DFT results

With PET-OMAD-S (machine-learned potential), we obtain for BiTeSe (C2/m) a formation energy of -0.2 eV per atom. With MACE-MPA-0 (machine-learned potential), we obtain for TiZrMo2Si2 (I4mm) a B0 of 204 GPa. With MACE-MPA-0+D3(BJ) (machine-learned potential), we obtain for Sr2TeBr2 (R-3m) (+0.75% uniaxial strain along [0001]) a strain energy of 0.054 meV/atom and a stress along the uniaxial loading direction (positive for tension) of 0.066 GPa. With DFT-HSE06, we obtain for Ba3MgC4N8 (R-3m) a ρ_calc of 3.531 g/cm^3, a mean nearest-neighbour distance of 1.565 Å, an a-axis lattice constant of 8.173 Å, a lattice parameter c of 14.55 Å, an average distance from Mg to its 6 nearest neighbors of 2.354 Å and an average distance from Ba to its 6 nearest neighbors of 2.782 Å.